Computed values

Within HSE, BePtBr6 (P1) is found to have a calculated least direct gap of 2.30 eV and a calculated band gap with spin-orbit coupling of 2.12 eV.